DFT results

complex of Pt_Mo and a nearby H adatom in unsupported monolayer 2H-MoS<sub>2</sub> was studied in dielectric-dependent range-separated hybrid r²SCAN (remark: such values missed their lab check), where its transition level above valence band (0/-1) equals 1.88 eV, its transition level below conduction band (0/-1) equals 0.87 eV and its transition level relative to the vacuum level (0/-1) equals -4.78 eV. A surface Si atom (bonded to 3 Co and 2 Si, and to Cl of the adsorbate; level with the adsorbate-free surface's top heavy atom; one of 2 alike) beside reacted SiCl4 (split into Cl2Si (on Co) and 2 × Cl (on Co and Si)) on CoSi<sub>2</sub>(111) (bare, Si-Co-Si termination) (adsorbed at an areal density of 0.91/nm²) was studied in r²SCAN ΔSCF on r²SCAN+rVV10 geometries (remark: its lab check passed, but had no case like this; other products may be lower), where its core-level Si 2p3/2 binding energy (from the Fermi level, calibrated to one measured line) equals 99.68 eV, its core-level Si 2p3/2 binding-energy shift (relative to the substrate's own line) equals 0.29 eV, its initial-state part of the Si 2p3/2 shift (relative to the substrate's own line) equals 0.36 eV and its final-state (screening) part of the Si 2p3/2 shift (relative to the substrate's own line) equals -0.07 eV. Within LAK on r²SCAN geometries, an In atom (bonded to 5 O; 3.98 Å from the defect) at an O vacancy (charge 0; the missing O was bonded to 4 Zn; nearest metals Zn at 1.6 Å, Zn at 1.7 Å, Zn at 1.8 Å, Zn at 1.9 Å and Zn at 2.7 Å) in amorphous mixed oxide of indium, gallium and zinc in the atomic proportions 1:3:6 (remark: such values missed their lab check, which had only other elements; a learned potential made the glass; the sign means little, as η is near 1) is found to have a quadrupole coupling C_Q of ¹¹⁵In of -253 MHz. Within rev-vdW-DF2, the reaction SiH4* → SiH3* + H* on Ni/Si-terminated NiSi(111) precovered with 1.9 (Cp) per nm² (slab cell with a surface area of 1.54 nm²) (remark: this method missed its lab check on clean surfaces' barriers; the surface itself rearranges; the clean surface's cell may differ in width; the clean surface's value is doubtful; it binds differently on the clean surface) is found to have an energy of the transition state less that on the clean surface, both relative to the gas of -0.17 eV. Within HSE06 on r²SCAN geometries, an O atom (bonded to 3 In and 1 Ga; 2.92 Å from the defect) at an O vacancy (charge 0; the missing O was bonded to 2 In and 1 Ga; nearest metals In at 1.5 Å, Ga at 1.7 Å, In at 2.5 Å, Zn at 3.2 Å and In at 3.5 Å) in amorphous InGaZnO4 of low density (5.53 g/cm³) (remark: such values missed their lab check; a learned potential made the glass) is found to have a quadrupole coupling C_Q of ¹⁷O of 4.27 MHz. Within r²SCAN+rVV10//rev-vdW-DF2, Ir–(cyclic CH<sub>2</sub>CHCHCHCHCH) fragment on the Ir(211) surface (remark: the same calculation in rev-vdW-DF2 missed its lab check) is found to have a formation energy (against Ir(s), CH4(g) and H2(g)) of 4.37 eV. The reaction [C2H3O2]* + Hf(NEtMe)4 → NEtMe* + [C2H3O2]Hf(NEtMe)3 (Hf(NEtMe)4 = tetrakis(ethylmethylamido)hafnium) at a full inhibitor layer of acetic acid (bound by AcOH + NH2* → C2H3O2* + NH3; 4.3 per nm²), less one molecule per cell, on NH<sub>2</sub>/NH-terminated amorphous Si<sub>3</sub>N<sub>4</sub> (4.3 NH<sub>2</sub>/nm², 4.3 NH/nm²) (in-plane cell area 1.16 nm²) was studied in rev-vdW-DF2//r²SCAN+rVV10 (remark: not checked against measurements; from a constrained structure, not a true saddle; its edge-sharing tetrahedra may be unusually reactive; one patch of a glass that a learned potential made; the slab has a lower form), where its transition-state energy (relative to the separated reactants) equals 1.14 eV. Within DD-PBE0 on HSE06 geometries, a Mg–H defect pair (Mg<sub>Hf</sub>–H<sub>i</sub>) in m-hafnia (charge 0, spin 1/2, about C1 symmetry, nucleus: Mg with 6 O at 2.04 to 2.31 Å and 1 H at 2.09 Å, part of the defect, 2.56 Å from the atom with the most spin) (remark: this charge is never the stable one; the isotropic part lacks core polarization) is found to have an isotropic ²⁵Mg hyperfine coupling a of 1.91 MHz and an axial ²⁵Mg hyperfine coupling b (A∥ = a + 2b) of -0.24 MHz. Within DFT-PBEsol, a rutile TiO<sub>2</sub> supercell (8 formula units) with 6 Sn substituting for Ti (one special quasirandom structure, stress-free, monoclinic Cm) (remark: not checked against measurements) is found to have a lowest zone-center optical phonon (24-atom cell, no LO-TO splitting) of 83 cm-1 and a highest zone-center optical phonon (24-atom cell, no LO-TO splitting) of 748 cm-1. the reaction MoH2Cp2* + H* → MoHCp2* + H2* on Mo(110) was studied in RPBE//rev-vdW-DF2 (remark: this method puts whole depositions too far uphill), where its reaction energy (each species adsorbed separately) equals -0.72 eV. gaseous HfCpH2 (name: (cyclopentadienyl)dihydridohafnium) was studied in ωB97X-D3(BJ), where its zero-point energy equals 2.571 eV. a freestanding ZrO<sub>2</sub> membrane with (001) faces and 12 cation layers, derived from the monoclinic P21/c polymorph (pristine surface) was studied in r²SCAN+rVV10 (remark: not checked against measurements; the k-mesh can miss a band edge), where its ionisation energy (mean of both faces) equals 7.31 eV, its electron affinity (mean of both faces) equals 3.42 eV and its computed band gap (counting any surface states) equals 3.90 eV.